When Rb2SiF6 (Fm-3m) is calculated with HSE06@PBE, the calculated minimum direct energy gap is 9.582 eV.